First-principles data

Calculations on LiYSiO4 (space group P2_1/c, No. 14) with r2SCAN yield a formation energy per atom of -3.27 eV/atom.
With r2SCAN, we obtain for Ti5Os4Be (space group P4/mmm) a volume-normalised absorption cross-section of a small spherical particle in water over 400–700 nm of 5.7 μm²/μm³ and a volume-normalised absorption cross-section of a small spherical particle in water over 700–1350 nm of 2.1 μm²/μm³.
Calculations on CaTl3 (space group Pm-3m, No. 221) with r2SCAN yield a calcium electric field gradient (V_zz) of 0.00 ×10²¹ V/m², a thallium electric field gradient (V_zz) of 16.9 ×10²¹ V/m² and an EFG asymmetry parameter η at the Tl site of 0.00.
With r2SCAN, we obtain for V2MoCr2 (space group R-3m, No. 166) a formation energy per atom of 0.04 eV/atom.